First-principles data

Ba2SrIrO6 (barium strontium iridium oxide) (C2/m, #12) by r²SCAN => maximum phonon wavenumber 755 1/cm, average phonon frequency 282 1/cm, Debye temperature ΘD based on the mean phonon frequency ⟨ω⟩ 540 K, largest phonon band gap 156 1/cm, ZPVE 52.4 meV atom⁻¹, specific heat cv at 298 K 0.317 J/g·K
LiErS2 (R-3m) by r²SCAN => maximum phonon wavenumber 366 1/cm, frequency of the uppermost LO branch as q → 0 365 1/cm, average phonon frequency 193 1/cm, Debye temperature ΘD based on the mean phonon frequency ⟨ω⟩ 370 K, largest phonon band gap 0 1/cm, ZPVE 35.9 meV atom⁻¹
Ca2V2O7 (C2/m) by r²SCAN => maximum phonon wavenumber 993 1/cm, frequency of the uppermost LO branch as q → 0 993 1/cm, average phonon frequency 383 1/cm, Debye temperature ΘD based on the mean phonon frequency ⟨ω⟩ 735 K, largest phonon band gap 246 1/cm, ZPVE 71.3 meV atom⁻¹
BaLa3Ti4O12 (P1) by r²SCAN+U => maximum phonon wavenumber 681 1/cm, frequency of the uppermost LO branch as q → 0 681 1/cm, average phonon frequency 312 1/cm, Debye temperature ΘD based on the mean phonon frequency ⟨ω⟩ 599 K, largest phonon band gap 71 1/cm, ZPVE 58.1 meV atom⁻¹
SrMn2S4 (strontium manganese sulfide) (Fdd2, #43) by r²SCAN (remark: may be too low, without LO-TO splitting) => maximum phonon wavenumber 369 1/cm
Nd2SiO5 (P21/c, #14) by r²SCAN => maximum phonon wavenumber 1040 1/cm, frequency of the uppermost LO branch as q → 0 1035 1/cm, average phonon frequency 391 1/cm, Debye temperature ΘD based on the mean phonon frequency ⟨ω⟩ 751 K, largest phonon band gap 278 1/cm, ZPVE 72.8 meV atom⁻¹
SrMn(SeO4)2 (R-3, #148) by r²SCAN+U => maximum phonon wavenumber 913 1/cm, frequency of the uppermost LO branch as q → 0 908 1/cm, average phonon frequency 371 1/cm, Debye temperature ΘD based on the mean phonon frequency ⟨ω⟩ 711 K, largest phonon band gap 362 1/cm, ZPVE 68.9 meV atom⁻¹
HgZn3Se4 (mercury zinc selenide) (Pmn21, #31) by r²SCAN+rVV10 => maximum phonon wavenumber 244 1/cm, frequency of the uppermost LO branch as q → 0 244 1/cm, average phonon frequency 142 1/cm, Debye temperature ΘD based on the mean phonon frequency ⟨ω⟩ 272 K, largest phonon band gap 0 1/cm, ZPVE 26.4 meV atom⁻¹
ThCr2Si2-type LaPd2As2 by r²SCAN => maximum phonon wavenumber 232 1/cm, average phonon frequency 116 1/cm, Debye temperature ΘD based on the mean phonon frequency ⟨ω⟩ 223 K, largest phonon band gap 25 1/cm, ZPVE 21.6 meV atom⁻¹, specific heat cv at 298 K 0.241 J/g·K; vs measured: Debye temperature 261 K (ThCr2Si2 type, collapsed tetragonal, calorimetric)
KAlP4O12 (C2/m, #12) by r²SCAN => maximum phonon wavenumber 1355 1/cm, frequency of the uppermost LO branch as q → 0 1340 1/cm, average phonon frequency 537 1/cm, Debye temperature ΘD based on the mean phonon frequency ⟨ω⟩ 1031 K, largest phonon band gap 75 1/cm, ZPVE 99.9 meV atom⁻¹
BaLa2Se4 (Pnma) by r²SCAN+rVV10 => maximum phonon wavenumber 209 1/cm, frequency of the uppermost LO branch as q → 0 209 1/cm, average phonon frequency 114 1/cm, Debye temperature ΘD based on the mean phonon frequency ⟨ω⟩ 218 K, largest phonon band gap 0 1/cm, ZPVE 21.2 meV atom⁻¹
AgSiF6 (P-1, #2) by r²SCAN => maximum phonon wavenumber 880 1/cm, frequency of the uppermost LO branch as q → 0 880 1/cm, average phonon frequency 350 1/cm, Debye temperature ΘD based on the mean phonon frequency ⟨ω⟩ 671 K, largest phonon band gap 49 1/cm, ZPVE 65.0 meV atom⁻¹